DFT results

[r2SCAN+rVV10] HfO2 + 12.5 at.% Gd (cation basis), orthorhombic Pbca, antipolar, with 3.12% of O sites empty to balance the dopant charge, fully relaxed Hf28Gd4O62 supercell, one special quasi-random structure (remark: not checked against measurements): pseudocubic short-axis length = 5.050 angstrom, pseudocubic lattice parameter bpc, with apc ≤ bpc ≤ cpc = 5.118 angstrom, longest cell edge in the pseudocubic setting = 5.254 angstrom
[GGA-PBEsol] Sc3OsC4 in C2/m, r2SCAN structure, axes b < c < a: mean Fermi velocity vF = 4.21 ×10⁵ m/s
[r2SCAN ΔSCF on r2SCAN+rVV10 geometries] gaseous bis(acetylacetonato)platinum (Pt(acac)2), C atom (bonded to H and 2 C; one of 2 alike), isolated molecule (remark: its lab check passed, but lacked some of these elements): C 1s binding energy (referenced to the vacuum level, calibrated to one measured line) = 289.57 eV, shift in C 1s core ionisation energy relative to carbon attached to 4 H in CH4 gas = -1.27 eV, initial-state component of the C 1s binding energy shift with respect to C coordinated by 4 H atoms in gaseous CH4 = 0.34 eV, screening term in ΔEB(C 1s) relative to C bound to 4 H in CH4(g) = -1.61 eV
[r2SCAN+rVV10] iPrOH adsorbed on Si0.5Ge0.5(100)-(2×1), with one Cl on each dimer atom, intact molecule, surface coverage 0.82 nm^-2 (remark: one random arrangement of the alloy): surface distortion energy = 0.18 eV, ΔE_def of the adsorbate = 0.04 eV, adsorbate-slab interaction energy, excluding deformation energies = -0.54 eV, nonlocal dispersion contribution to the adsorption energy = -0.27 eV
[GGA-PBEsol] nitrogen interstitial at the coincident-site interface joining NiAl(110) to the Ta-terminated WC-type TaN(0001) face, one solute atom per 1.51 nm², with TaN strained 1.5% and -0.6% to fit a 13:20 surface-cell match at 16.1° rotation (remark: the same calculation in r2SCAN missed its lab check; an idealized interface, with no sites tried inside the TaN; the conductor would break within itself first): solute-induced change in the work of separation per solute atom in the Rice-Wang model, solute on the NiAl side after fracture (negative = embrittling) = 1.11 eV
[ωB97X-D3(BJ)] gaseous SiCl3(O2CH)⁻, doublet, anion of: trichloro(formato)silane: ZPE correction = 0.777 eV, smallest harmonic wavenumber = 71 cm^-1, highest ν_harm = 3058 cm^-1
[optB88-vdW//rev-vdW-DF2] the reaction CH3C(C)CHC(CH3)CO* → CH3C(C)CHCCH3* + CO* on Ru(0001) (remark: not checked against measurements): ΔE_rxn (species adsorbed separately) = -0.22 eV
[LAK on r2SCAN geometries] non-crystalline In–Ga–Zn oxide with [In]:[Ga]:[Zn] = 3:1:1, In atom (bonded to 5 O; 3.63 Å from the defect) at interstitial H (charge -1; as a hydroxyl; nearest metals In at 2.7 Å, In at 2.7 Å, In at 2.9 Å, In at 3.0 Å and Ga at 3.0 Å) (remark: such values missed their lab check, which had only other elements; a learned potential made the glass; metals trap two of the electrons, and in HSE06 such forms are almost never as stable as charge +1): ¹¹⁵In quadrupolar coupling constant C_Q = -222 MHz